| Compound | Space group | System | Method | Remark | Result |
|---|---|---|---|---|---|
| Fe4CoCuNi2 | P4/mmm | 1 + 1 superlattice | GGA-PBEsol | - | N(E) within ~0.4 eV of E_F 0.990 states/eV per atom; electron spin polarization in an energy window around E_F -44.22 %; largest atomic spin magnetic moment 2.595 μ_B |
| Ti4AlInN2 | #187 | superlattice with 1/1 periodicity | GGA-PBEsol | - | N(E) within ~0.4 eV of E_F 0.473 states/eV per atom |
| MnFeNi | #107 | - | GGA-PBEsol | doubtful | N(E) within ~0.4 eV of E_F 1.310 states/eV per atom; electron spin polarization in an energy window around E_F -15.96 %; largest atomic spin magnetic moment 1.634 μ_B |
| MnCoPtNi | P4/mmm | - | GGA-PBEsol | - | N(E) within ~0.4 eV of E_F 1.173 states/eV per atom; electron spin polarization in an energy window around E_F -5.20 %; largest atomic spin magnetic moment 3.075 μ_B |
| Pt2GeSi | #26 | - | r²SCAN | - | N(E) within ~0.4 eV of E_F 0.238 states/eV per atom |
| Ge4S4Se3Te | #156 | - | LDA | - | N(E) within ~0.4 eV of E_F 0.286 states/eV per atom |
| Ni2SnBi | #187 | superlattice with 1/1 periodicity | GGA-PBEsol | - | N(E) within ~0.4 eV of E_F 0.525 states/eV per atom; isotropic shear modulus μ (Hill approximation) 51.24 GPa; VRH-averaged elastic modulus E 134.1 GPa; highest Γ-point phonon frequency of the simulation cell 250.3 cm⁻¹; Poisson's ratio (Hill) 0.308; speed of sound (longitudinal, polycrystalline) 4.211 km s⁻¹ |
| TaWSe2S2 | #156 | superlattice with 4/4 periodicity | GGA-PBE | - | N(E) within ~0.4 eV of E_F 0.361 states/eV per atom |
| TiNbCuRuAl4 | #25 | superlattice with 1/1 periodicity | GGA-PBEsol | - | N(E) within ~0.4 eV of E_F 0.587 states/eV per atom |
| NbWS2Te2 | #156 | - | LDA | doubtful | N(E) within ~0.4 eV of E_F 0.467 states/eV per atom |
| InGaNAs | #25 | - | GGA-PBE | - | N(E) within ~0.4 eV of E_F 0.220 states/eV per atom |
| TaSnSe4 | #10 | - | PBE+D3(BJ) | - | N(E) within ~0.4 eV of E_F 0.363 states/eV per atom |